Calculated properties

We ran HSE06 ΔSCF on r2SCAN+rVV10 geometries on a surface Al atom (bonded to 3 O, and to I of the adsorbate; 0.4 Å above the adsorbate-free surface's top heavy atom; one of 3 alike) beside reacted HfI4 (split into HfI3 (on Al and O) and I (on Al)) on bare α-Al2O3(0001) (coverage 0.73 per nm²) (remark: its lab check passed, but had no case like this; other products may be lower) and found that its ΔBE(Al 2p3/2) vs. the substrate peak is 0.43 eV.